Computed values

r²SCAN gives a (0001) slab of Sm2Co7B3 in P6/mmm (terminated by 3 Co over Sm) a work function of 4.60 eV.
r²SCAN gives a (001) slab of Zr8C2N3 in C2/m (terminated by Zr over Zr and 2 N) a work function of 3.44 eV.
r²SCAN+rVV10 gives a (110) slab of Ag2CuSnSe4 in I-4 (terminated by a half layer of Se over AgCuSe2) a work function of 5.51 eV.
r²SCAN predicts that a (110) slab of Ca5Ag2Ga in I4/mcm (terminated by Ag over 2 Ca) has a work function of 3.07 eV.
r²SCAN predicts that a (101) slab of YFe6Ga6 in Immm (terminated by a half layer of Ga over Ga and 4 Fe) has a work function of 4.35 eV.
r²SCAN predicts that the (110) surface of Rb2In3 in I4/mmm (ending in In over RbIn) has a work function of 3.29 eV.
r²SCAN gives a (001) slab of Sc5Ag4Zn in P4/mmm (terminated by Ag over Sc, Ag, Sc, Ag, Sc and Zn) a work function of 4.09 eV.
r²SCAN gives a (10-10) slab of LuAuSi in P-6m2 (terminated by a half layer of Lu over Si) a work function of 2.88 eV.
r²SCAN predicts that a (001) slab of RuSb in Pnma (terminated by Sb over Ru) has a work function of 4.62 eV.
r²SCAN gives a (001) slab of CeCr2Si2C in P4/mmm (terminated by Si over Cr2C) a work function of 4.66 eV.
When NbSi2 (P6222) is measured, the work function is 4.18 eV (298 K). r²SCAN predicts that a (10-11) slab of C40 niobium disilicide (terminated by a half layer of Si over Si) has a work function of 4.68 eV.
r²SCAN predicts that a (131) slab of SrIn in Fdd2 (terminated by a half layer of Sr over In, SrIn (out of SrIn2) and Sr2In) has a work function of 2.72 eV.
r²SCAN gives a (100) slab of Pr11Ni4In9 in Cmmm (terminated by 2 Pr over Pr) a work function of 2.76 eV.
r²SCAN+rVV10 gives a (011) slab of Hg3Bi4Sb2 in P-1 (terminated by a half layer of Hg over Bi2Sb, pattern: 2 of 2 that end so) a work function of 4.22 eV.
r²SCAN predicts that a (001) slab of CaZn2Ge2 in I4/mmm (terminated by a half layer of Ca over Ge) has a work function of 3.35 eV.
r²SCAN predicts that a (210) slab of ZrMoGe in Pnma (terminated by Ge over Zr) has a work function of 4.31 eV.